Calculated properties

| formula | space group | case | method | remark | result | experimental value |
|---|---|---|---|---|---|---|
| LiScTi2O6 | No. 146 | Bi substitutional on Ti (Bi_Ti) (6-fold site), 1 in every 8 substituted | PET-OMat-S (machine-learned potential) | - | substitution energy 6.96 eV | - |
| CuAu-ordered CuInS2 | - | Li substitutional on Cu (Li_Cu), 1 in every 8 substituted | DFT-r2SCAN | - | theoretical widest gap near the Fermi level 0.445 eV; theoretical gap between filled and empty levels 0.445 eV | undoped CuInS2 (I-42d): band gap = 1.53 eV (bulk) |
| ordered Sn0.6Ge0.4 | No. 5 | neutral Sn vacancy (V_Sn) (site 6 of 6), supercell of 30 atoms | mBEEF | - | density of states within about 0.4 eV of the Fermi level 0.270 states/eV per atom | - |
| Ti3Mo2Zn (101) surface | No. 123 | 12.0 Å slab | DFT-r2SCAN | - | work function 3.41 eV | - |
| Ba5Nb4O15 | P-3m1 | Sc substituting for Ba (site 3 of 3), 1 in 5 | AM05 | - | theoretical widest gap near the Fermi level 2.403 eV; theoretical gap between filled and empty levels 0.000 eV | undoped Ba5Nb4O15 (layered perovskite, P-3m1): band gap = 3.85 eV |
| MnNb2Ge | No. 40 | - | DFT-r2SCAN | doubtful: a missing or small moment may come from starting with too little spin, or none | formation energy -0.14 eV/atom | - |
| Lu5ScRu4Al2 | I4/mmm | - | DFT-r2SCAN | - | volume 19.2 Å³/atom | - |
| GaAl2P2Sb (100) surface | No. 119 | 4.0 Å slab | PET-OMat-S (machine-learned potential) | - | surface energy 0.52 J/m2 | - |
| TiMoAlC | No. 186 | - | v2-sregTM | - | density of states within about 0.2 eV of the Fermi level 0.445 states/eV per atom | - |
| MoN | No. 194 | Au substitutional on Mo (Au_Mo) (site 2 of 2), 1 in every 16 substituted | N12 | doubtful: it includes the strain energy of another functional's geometry | substitution energy 5.72 eV | - |
| La2BiO2 | I4/mmm | Ag substituting for Bi, 1 in 5 | DFT-r2SCAN | - | density of states within about 0.4 eV of the Fermi level 0.198 states/eV per atom | - |
| ordered Ba1.5Sr1.5Sn0.5Ge0.5O | No. 166 | - | DFT-PBEsol | - | elastic constant C44 33.27 GPa; highest zone-centre vibration of the computed cell 323.7 cm⁻¹; Poisson's ratio (Hill average) 0.205; longitudinal speed of sound in a polycrystal 4.141 km/s; transverse speed of sound in a polycrystal 2.523 km/s; elastic Debye temperature 271.8 K | - |
| YRuPdSi2 | No. 119 | neutral H at an interstitial site (H_i), supercell of 25 atoms | DFT-HSE06 | - | density of states within about 0.4 eV of the Fermi level 0.298 states/eV per atom | - |
| Nb2W8Mo | No. 12 | - | DFT-PBEsol | - | elastic Debye temperature 375.9 K | - |
| SrIn2Ge2O8 | No. 147 | - | DFT-PBEsol | - | electron effective mass 0.38 m_e | - |
| Ta3Pt4 | - | thin film exposing the (110) face, thickness ≈ 7 Å | DFT-r2SCAN | - | work function 4.78 eV | - |